Computed values

KScSiO4 (P31c) / r2SCAN meta-GGA / E_form -3.09 eV atom⁻¹
SrGaSiH (P3m1, #156) / r2SCAN meta-GGA / E_form -0.51 eV atom⁻¹
Sc3Al (P6_3/mmc, #194) / r2SCAN meta-GGA / E_form -0.29 eV atom⁻¹
B2 YIn (Pm-3m) / DFT (PBE) / E_form -0.51 eV atom⁻¹
ThI2Cl2 (C2/m, #12) / r2SCAN+rVV10 / E_form -1.97 eV atom⁻¹
Ni2Te (R-3m) / r2SCAN meta-GGA / E_form -0.12 eV atom⁻¹
NbSn2 (Fddd, #70) / DFT (PBE) / E_form -0.13 eV atom⁻¹
K2CuF4 (P21/c) / r2SCAN+rVV10 / E_form -2.55 eV atom⁻¹